Computed values

Calculations on Zr2MoCN in Pmma, orthorhombic with DFT (r2SCAN) yield a formation energy per atom of -1.2 eV per atom.
Calculations on Cr2B9P13 in P3m1 with DFT (r2SCAN) yield a formation energy per atom of -0.4 eV per atom.
Calculations on CaGe in Cmcm, orthorhombic with DFT (r2SCAN) yield a formation energy per atom of -0.8 eV per atom.
With vdW-DF-cx, we obtain for CsRbS in F-43m a formation energy per atom of -1.1 eV per atom.
Calculations on Al4Ge3O12 in P2/m, monoclinic with DFT (r2SCAN) yield a formation energy per atom of -2.6 eV per atom.
Calculations on ThNiGe in P6_3/mmc, hexagonal with DFT (r2SCAN) yield a formation energy per atom of -0.8 eV per atom.
With r2SCAN+rVV10, we obtain for Sr8O7 in Fm-3m, cubic a formation energy per atom of -2.8 eV per atom.
With r2SCAN+rVV10, we obtain for Ba2InN in Cmcm, orthorhombic a formation energy per atom of -0.6 eV per atom.
Calculations on La2CeYTi2O10 in Pm with DFT (r2SCAN) yield a formation energy per atom of -3.7 eV per atom.
Calculations on RaRu(SO4)2 in P-3, trigonal with hybrid DFT (HSE06) yield a formation energy per atom of -1.7 eV per atom.
With DFT (r2SCAN), we obtain for Y2CoOs3Si4 in C222 a formation energy per atom of -0.8 eV per atom.
Calculations on RbZr4Cl5 in P2/c with r2SCAN+rVV10 yield a formation energy per atom of -1.7 eV per atom.
Calculations on K5Mo3O11(OH) in P-1, triclinic with DFT (r2SCAN) yield a formation energy per atom of -2.2 eV per atom.
Calculations on CdGaON in P-3m1 with DFT (r2SCAN) yield a formation energy per atom of -0.8 eV per atom.
With r2SCAN+rVV10, we obtain for SrGaSbO in R3m a formation energy per atom of -1.7 eV per atom.
Calculations on SrSn3Nb8O24 in C2, monoclinic with DFT (r2SCAN) yield a formation energy per atom of -2.7 eV per atom.